According to r2SCAN+rVV10, SnIn2Se (001) in I-42d, no. 122 has a surface formation energy of 0.6 J/m2.

According to r2SCAN meta-GGA, V4Bi6CaO20 (010) in P-1, no. 2 has a surface formation energy of 0.6 J/m2.

At the r2SCAN+rVV10 level, InAuI4 (011) in P2_1/m, no. 11 shows a surface formation energy of 0.1 J/m2.

At the r2SCAN meta-GGA level, Be3Co4Ta (112) in P4/mmm, no. 123 (spin polarisation off) shows a surface formation energy of 3.0 J/m2.

At the r2SCAN meta-GGA level, SnCoSc (210) in Pnma, no. 62 shows a surface formation energy of 1.4 J/m2.

According to r2SCAN meta-GGA, Th6Mn23-type Co23Hf6 (311) has a surface formation energy of 2.6 J/m2.

According to r2SCAN meta-GGA, Mg6Ge2Si (001) in Immm, no. 71 has a surface formation energy of 0.9 J/m2.

At the r2SCAN meta-GGA level, Ru2ThGe2 (001) in I4/mmm, no. 139 shows a surface formation energy of 1.3 J/m2.

At the r2SCAN meta-GGA level, the (031) surface of Mn13Fe3 in Amm2 shows a surface formation energy of 2.0 J/m2.

According to r2SCAN+rVV10, SnNiTm (100) in Pnma, no. 62 (spin polarisation off) has a surface formation energy of 1.7 J/m2.

According to r2SCAN meta-GGA, SnInCo (212) in Pnma, no. 62 has a surface formation energy of 0.8 J/m2.

According to r2SCAN meta-GGA, Y3Si (100) in Pnma, no. 62 has a surface formation energy of 1.3 J/m2.

According to r2SCAN meta-GGA, Al3Zr4C6 (0001) in P6_3/mmc, no. 194 has a surface formation energy of 1.8 J/m2.

According to r2SCAN meta-GGA, the (11-22) surface of TmPt2B in P6222 has a surface formation energy of 1.9 J/m2.

At the r2SCAN+rVV10 level, In7Te (110) in Fm-3m, no. 225 shows a surface formation energy of 0.3 J/m2.

According to r2SCAN+rVV10, the (10-17) surface of CaPbTe2 in R-3m has a surface formation energy of 0.5 J/m2.

According to r2SCAN meta-GGA, AuMn7N2 (001) in P4/mmm, no. 123 has a surface formation energy of 1.5 J/m2.

According to r2SCAN meta-GGA, GaCuHf (11-24) in P6_3/mmc, no. 194 has a surface formation energy of 1.8 J/m2.

According to r2SCAN+rVV10, LiSb3O4Cl2 (113) in Amm2, no. 38 has a surface formation energy of 0.6 J/m2.

According to r2SCAN meta-GGA, Ni4GeB (001) in P2_1/m, no. 11 (spin polarisation off) has a surface formation energy of 1.7 J/m2.

At the r2SCAN meta-GGA level, rhodium germanide (011) in Pnma, no. 62 shows a surface formation energy of 1.3 J/m2.

According to r2SCAN+rVV10, the (10-10) surface of PbSc3N2 in P63/mmc has a surface formation energy of 1.5 J/m2.

At the r2SCAN meta-GGA level, Ni4ScSi (221) in Cmmm, no. 65 (spin polarisation off) shows a surface formation energy of 2.2 J/m2.

At the r2SCAN+rVV10 level, SrRaNBr (01-15) in R-3m, no. 166 (remark: may be polar) shows a surface formation energy of 0.5 J/m2.